DFT results

According to r2SCAN+rVV10, XeF2 adsorbed on H-terminated Si(111), with one H on each top Si atom (coverage 0.87 per nm², intact) (remark: not checked against measurements; at best metastable, as a reacted form is lower in r2SCAN+rVV10) has an E_ads (negative for stable adsorption) of -0.21 eV.
At the transition-state theory on rev-vdW-DF2//r2SCAN+rVV10 level, the reaction N-H* + MoO2Cl2 → N-MoO2Cl* + HCl at a full inhibitor layer of pivalic acid (bound by tBuCOOH + NH2* → C5H9O2* + NH3; 3.4 per nm²), less one molecule per cell, on amorphous Si3N4 with 4.3 NH2 and 4.3 NH per nm² (1.16 nm² cell, gas at 10 Pa) (remark: not checked against measurements; its edge-sharing tetrahedra may be unusually reactive; one patch of a glass that a learned potential made; the slab has a lower form; with estimated vibrations) shows an Arrhenius activation energy Ea with the adsorbed state as initial state, T = 400 °C of 1.38 eV, a log10(k/s⁻¹) from the adsorbed state at 400 °C of 2.9, a base-10 logarithm of the reverse rate coefficient in s⁻¹ at 400 °C of 11.4 and a decadic logarithm of the reaction probability per incident molecule at 400 °C of -10.0.